* reaction Ru(CH2CHCHCH2)(PhEt)* → Ru(PhEt)* + CH2CHCHCH2* on Ru(0001) precovered with 7.5 H per nm², 1.59 nm² cell, PhEt: ethylbenzene: harmonic transition-state theory on optB88-vdW//rev-vdW-DF2 (remark: the same calculation in rev-vdW-DF2 missed its lab check on clean surfaces' barriers; a bond is so stretched that an adsorbate may be little more than its pieces; the barrier may be far too high, as the path may not begin at the reactant's lowest pose; DFT didn't follow the whole path; may be too fast, as any rise to the separated fragments isn't counted) log10 of the forward rate constant in s⁻¹ at 200 °C 0.5, log10 of the forward rate constant in s⁻¹ at 300 °C 2.5, log10 of the forward rate constant in s⁻¹ at 400 °C 3.9
* reaction Rh(hfac)(CO)2* → Rh(CO)2* + hfac* on Rh(211) precovered with 11.2 B per nm², 1.78 nm² cell, hfac: hexafluoroacetylacetonate: harmonic transition-state theory on RPBE//rev-vdW-DF2 (remark: the surface itself rearranges; DFT didn't follow the whole path; may be too fast, as any rise to the separated fragments isn't counted) log10 of the forward rate constant in s⁻¹ at 200 °C 7.4, log10 of the forward rate constant in s⁻¹ at 300 °C 8.4, log10 of the forward rate constant in s⁻¹ at 400 °C 9.2, reactive sticking coefficient at 300 °C (log10) -6.1
* reaction Mo((CH3)3CN)2Cl2* → Mo(CH3C(CH2)(CH3)N)((CH3)3CN)Cl2* + H* on Mo(110) precovered with 3.4 C2H5 per nm², supercell area of 1.75 nm²: harmonic transition-state theory on RPBE//rev-vdW-DF2 (remark: it may split as it lands; may be too fast, as any rise to the separated fragments isn't counted) log10 of the forward rate constant in s⁻¹ at 200 °C -1.0, log10 of the forward rate constant in s⁻¹ at 300 °C 1.3, log10 of the forward rate constant in s⁻¹ at 400 °C 3.0
* Si2H6(ads) → SiH3SiH2(ads) + H(ads) on Ir(211) with 1.6 nm⁻² of preadsorbed hexafluoroacetylacetonate, 1.82 nm² cell, hfac: hexafluoroacetylacetonate: harmonic transition-state theory on r2SCAN+rVV10//rev-vdW-DF2 (remark: the same calculation in rev-vdW-DF2 missed its lab check on clean surfaces' barriers; it may split as it lands) log10 of the forward rate constant in s⁻¹ at 200 °C 10.6, log10 of the forward rate constant in s⁻¹ at 300 °C 10.7, log10 of the forward rate constant in s⁻¹ at 400 °C 10.7